SiO$_{2}$ (Cc) was studied in DFT (PBEsol), where its electron effective mass equals 0.56 m_0. When SiO2 (amorphous) is measured, the electron mass is 0.5 m_e (film, tunnelling effective mass, thermally grown thin oxide, Fowler-Nordheim tunnelling).